Computed values

Ba2AuCu (Amm2) / r²SCAN / phonon-limited resistivity at 300 K: 37.0 μΩ cm
Mo$_{4}$Nb$_{3}$ (R$\bar{3}$m) / r²SCAN / phonon-limited resistivity at 300 K: 5.1 μΩ cm
InAuLi$_{2}$ (F$\bar{4}$3m) / GGA-PBEsol / phonon-limited resistivity at 300 K: 9.0 μΩ cm
Rh$_{3}$Cu (I4/mmm), keeping the IrRh$_{3}$ lattice / r²SCAN / phonon-limited resistivity at 300 K: 14.6 μΩ cm
Au2In3Sb (P-4m2) / GGA-PBEsol / phonon-limited resistivity at 300 K: 21.7 μΩ cm
Mo$_{3}$Ta$_{4}$ (R$\bar{3}$m), keeping the V$_{4}$Mo$_{3}$ lattice / GGA-PBEsol / phonon-limited resistivity at 300 K: 3.6 μΩ cm
MoGeSi (I4mm) / r²SCAN (remark: doubtful) / phonon-limited resistivity at 300 K: 19.6 μΩ cm
AlTi$_{2}$ (P$\bar{6}$2m) / GGA-PBEsol / phonon-limited resistivity at 300 K: 58.5 μΩ cm
Ta3NbN2 (P3m1) / GGA-PBEsol / phonon-limited resistivity at 300 K: 15.0 μΩ cm
PtIrLa (P$\bar{6}$m2) / r²SCAN (remark: doubtful) / phonon-limited resistivity at 300 K: 35.5 μΩ cm
Al$_{2}$Cu$_{2}$Pd$_{2}$TiTa (P$\bar{4}$m2) / GGA-PBEsol / phonon-limited resistivity at 300 K: 37.3 μΩ cm
MoV$_{5}$Si$_{2}$ (P$\bar{4}$m2) / r²SCAN (remark: doubtful) / phonon-limited resistivity at 300 K: 185.7 μΩ cm
SnNi$_{2}$Sb (P$\bar{6}$m2), biaxial ε$_{∥}$ = +2.4%, (0001) plane / r²SCAN / phonon-limited resistivity at 300 K: 7.6 μΩ cm
Y3LiAl3Ge2 (P-62m) / GGA-PBEsol / phonon-limited resistivity at 300 K: 33.8 μΩ cm
Hf$_{4}$Si$_{2}$CN (P$\bar{3}$m1) / GGA-PBEsol / phonon-limited resistivity at 300 K: 18.2 μΩ cm
Ga$_{2}$La (I4$_{1}$/amd) / GGA-PBEsol / phonon-limited resistivity at 300 K: 89.3 μΩ cm